DFT results

compound, system, theory, remark, result
clean Ru(10-10), "reaction Hf(NMe2)4 → Hf(NMe2)3* + NMe2* (Hf(NMe2)4 = tetrakis(dimethylamido)hafnium), 0.92 nm² supercell, gas pressure 10 Pa", transition-state theory on optB88-vdW//r2SCAN+rVV10, r2SCAN+rVV10 missed its lab check on sticking probabilities; crowded by its periodic images; its electronic state is in doubt; r2SCAN+rVV10's magnetism here may be an artefact; with estimated vibrations, log10 of the rate constant from the adsorbed state in s⁻¹ at 250 °C 7.2
bare Cu(111), "bis(ethylcyclopentadienyl)ruthenium adsorbed on a full inhibitor layer of 1-hexene (bound by BuCHCH2 → C6H11* + ½ H2; 2.7 per nm²), 1.48 nm² cell", transition-state theory on r2SCAN+rVV10, not checked against measurements; with estimated vibrations, Arrhenius activation energy of molecular desorption at 250 °C 0.79 eV; log10 of the prefactor of molecular desorption in s⁻¹ at 250 °C 18.2; log10(k_des/s⁻¹) for molecular desorption at 150 °C 8.8; log10(k_des/s⁻¹) for molecular desorption at 250 °C 10.7; log10(k_des/s⁻¹) for molecular desorption at 350 °C 11.9
clean Mo(110), "reaction [C3H4F3S]* + MoO2Cl2 → Cl* + [C3H4F3S]MoO2Cl at a full inhibitor layer of CF3C2H4SH (bound by CF3C2H4SH → C3H4SF3* + ½ H2; 5.9 per nm²), 1.54 nm² supercell, gas pressure 10 Pa", transition-state theory on r2SCAN+rVV10, "not checked against measurements; from a constrained structure, not a true saddle; the top may be a constrained point on the way into the layer; with estimated vibrations", log10(A / s⁻¹) for the reaction from the adsorbed state at 400 °C 11.8; log10 of the rate constant from the adsorbed state in s⁻¹ at 400 °C -13.0
β-Si3N4(0001) with surface group densities of 6.0 nm⁻² (OH) and 6.0 nm⁻² (NH), "reaction Ru(C6H6)(chd) → Ru(C6H6)* + chd (Ru(C6H6)(chd) = (benzene)(1,3-cyclohexadiene)ruthenium), simulation cell cross-section 1.50 nm²", optB88-vdW//r2SCAN+rVV10, not checked against measurements; the slab has a lower form, reaction energy from the separated reactants to the adsorbed products 2.54 eV; energy of the separated products relative to the separated reactants 2.65 eV; by-product desorption energy 0.11 eV
OH-terminated amorphous Al2O3 (7.2 OH nm⁻²), "reaction O-H* + Hf(OiPr)4 → O-Hf(OiPr)3* + iPrOH (Hf(OiPr)4 = tetraisopropoxohafnium), 2.22 nm² supercell, gas pressure 10 Pa", transition-state theory on optB88-vdW//r2SCAN+rVV10, r2SCAN+rVV10 missed its lab check on sticking probabilities; a lower path may exist; includes a surface proton's move; one patch of a glass that a learned potential made; the slab has a lower form, activation energy for reaction out of the adsorbed state from the Arrhenius equation at 250 °C 0.27 eV; log10 of the rate constant from the adsorbed state in s⁻¹ at 250 °C 9.9
"NH2/H-terminated Si(100)-(2×1) (one of each per dimer, all NH2 on the same side of the dimer row)", "reaction Si-H* + RuO4 → Si-(RuO4·H)*, 1.18 nm² supercell, gas pressure 10 Pa", transition-state theory on optB88-vdW//r2SCAN+rVV10, "r2SCAN+rVV10 missed its lab check on sticking probabilities; a lower path may exist; a lower, reacted state exists; an electron probably moves on adsorption", "log10 of the net turnover frequency in s⁻¹ at 150 °C, neglecting competing reactions 4.3; log10 of the net turnover frequency in s⁻¹ at 250 °C, neglecting competing reactions 4.3; log10 of the net turnover frequency in s⁻¹ at 350 °C, neglecting competing reactions 4.2; log10 of the net turnover frequency in s⁻¹ at 450 °C, neglecting competing reactions 4.2"
pristine C54-TiSi2(001), "tris(acetylacetonato)ruthenium adsorbed, simulation cell cross-section 1.57 nm²", transition-state theory on rev-vdW-DF2//r2SCAN+rVV10, not checked against measurements; crowded by its periodic images; the adsorbed molecule has a nearly broken bond; the slab has a lower form, Arrhenius activation energy of molecular desorption at 250 °C 6.39 eV; log10(k_des/s⁻¹) for molecular desorption at 150 °C -52.9; log10(k_des/s⁻¹) for molecular desorption at 250 °C -38.4; log10(k_des/s⁻¹) for molecular desorption at 350 °C -28.5; log10(k_des/s⁻¹) for molecular desorption at 450 °C -21.4
clean W(110), "reaction HfCp(NMe2)3 → Hf(C5H5)(NMe2)2* + NMe2* (HfCp(NMe2)3 = (cyclopentadienyl)tris(dimethylamido)hafnium) at a full inhibitor layer of butanethiol (bound by BuSH → C4H9S* + ½ H2; 6.1 per nm²), less one molecule per cell,, simulation cell cross-section 1.48 nm²", optB88-vdW//r2SCAN+rVV10, "not checked against measurements; from a constrained structure, not a true saddle; the reference layer relaxed to a lower form", "ETS relative to the separated reactants 5.20 eV; activation barrier from the adsorbed state 6.04 eV; ΔETS, inhibited minus uninhibited surface, each at its best site 7.43 eV"
clean TiN (100) facet, "reaction RuO4 → RuO3* + O* at a full inhibitor layer of benzaldehyde (bound by benzaldehyde → benzaldehyde*; 2.2 per nm²), less one molecule per cell,, 1.78 nm² supercell, gas pressure 10 Pa", transition-state theory on rev-vdW-DF2//r2SCAN+rVV10, "not checked against measurements; from a constrained structure, not a true saddle; its electronic state is in doubt; with estimated vibrations", log10 of the fraction of impinging molecules that react at 250 °C 0.0
aminated m-HfO2(001) (3.8 μ-NH2 and 3.8 μ-OH per nm²), "reaction HfCl4 → HfCl3* + Cl*, 1.06 nm² supercell, gas pressure 10 Pa", transition-state theory on ωB97M-V//r2SCAN+rVV10, r2SCAN+rVV10 missed its lab check on sticking probabilities; a lower path may exist; the slab has a lower form; with estimated vibrations, log10 of the rate constant from the adsorbed state in s⁻¹ at 250 °C -3.7
"amorphous WO3 surface bearing 4.1 OH groups per square nanometer, a model of the native oxide on W metal", "reaction O-H* + Mo(NMe2)4 → O-Mo(NMe2)3* + HNMe2 (Mo(NMe2)4 = tetrakis(dimethylamido)molybdenum), 1.46 nm² supercell, gas pressure 10 Pa", transition-state theory on r2SCAN+rVV10, this method missed its lab check on sticking probabilities; a lower path may exist; one patch of a glass that a learned potential made, "log kb (base 10, backward reaction, s⁻¹) at 250 °C 8.2; log10 of the fraction of impinging molecules that react at 250 °C 0.0"
"dried amorphous SiO2, with strained, exposed Si and 1.4 free OH per nm²", "reaction O-H* + Hf(MeCp)2Me(OMe) → O-Hf(MeCp)2(OMe)* + CH4 (Hf(MeCp)2Me(OMe) = methoxo(methyl)bis(methylcyclopentadienyl)hafnium), 1.45 nm² cell", optB88-vdW//r2SCAN+rVV10, r2SCAN+rVV10 missed its lab check on barriers; one patch of a glass that a learned potential made; the slab has a lower form, activation barrier from the adsorbed state 1.63 eV; ETS relative to the separated reactants -0.64 eV